At the r2SCAN+U level, the V_Co⁰ defect in trigonal barium cobalt niobate (P3̄m1) (Co-rich regime) shows a change of net moment of 1 μB. At the HSE06 level, the (Al_Ge + V_O) complex in alpha-quartz germanium oxide (P3₁21) (remark: shallow levels aren't counted) shows a lowest stable charge of -1 e. According to r2SCAN, a (001)-oriented tetragonal Nb₅MoSn₂ surface (P4̄m2) (Nb₂Sn termination above Mo and, on the other side, Nb termination above Nb₂Sn) has a mean surface energy of 2.21 J/m² and a mean tensile surface stress averaged over directions of 2.1 N/m. According to HSE06, the Liᵢ defect in orthorhombic vanadia (Pnma) (remark: further charges may be stable) has a transition level above valence band (+1/0) of 2.98 eV and a transition level below conduction band (+1/0) of 0.58 eV. At the HSE06 level, the (Lu_Hf + Mg_Hf) complex in monoclinic hafnium dioxide (remark: the host may rearrange around Lu_Hf–Mg_Hf(0); the host may rearrange around Lu_Hf–Mg_Hf(-1)) shows a transition level above valence band (0/-1) of 1.03 eV and a transition level below conduction band (0/-1) of 4.66 eV. At the r2SCAN+rVV10 level, the (10-1) surface of Sr6Bi2AsP (P21/c) (ending in 2 Sr over Sr, from the bulk band edges) shows an electron affinity of 2.13 eV. According to r2SCAN, a self-trapped electron in Li4CaB10O16(OH)4 (Pnc2) has a trapping energy of 0.99 eV, a level below conduction band of 3.42 eV, a distortion energy of 2.43 eV and a hopping barrier of 0.99 eV. At the HSE06 level, the (C_O + Cuᵢ) complex in α-aluminium oxide (R3̄c) (remark: C_O–Cu_i(+8) may not be converged; C_O(+6) may not be converged; a level of C_O–Cu_i may be missing) shows a binding energy (positive if they attract) (C_O(+6) + Cu_i(+2) → C_O–Cu_i(+8)) of -3.06 eV. At the HSE06 level, Si migration by the interstitial mechanism in ZnSe (zinc-blende, charge +2) (remark: this method missed its lab check) shows a migration barrier (in all three dimensions) of 0.70 eV. According to r2SCAN+rVV10, a (100)-oriented monoclinic CuHg₂InSe₄ surface (Cm) (2 Hg termination above Se) has a work function of 4.84 eV. According to HSE06, a (110)-oriented tetragonal Ta₄Rh₅Sb₅ surface (I4̄) (Sb termination above Rh, from the bulk band edges) has an electron affinity of 3.47 eV. According to r2SCAN+rVV10 with HSE06 band edges, the Re_Ge defect in rhombohedral germanium monotelluride (optimal growth conditions for forming the defect) has a formation energy with Fermi level at valence band top (charge +2) of 2.48 eV, a formation energy with Fermi level at valence band top (charge +1) of 2.69 eV, a formation energy with Fermi level at valence band top (charge 0) of 2.98 eV and a formation energy with Fermi level at valence band top (charge -1) of 3.45 eV.